Calculated properties

compound  symmetry  case  theory  remark  residual resistivity [μΩ cm]  residual resistivity per defect concentration [μΩ cm per % of sites]
cubic aluminum  Fm-3m  I randomly substituted for Al, concentration of 5.8 per 100 host sites, no thermal vibrations, isotropic average  LDA + Kubo-Greenwood on PBEsol geometries  the lattice partly rebuilt itself on relaxing; a cell changed shape, which a film might not allow  27.4  4.7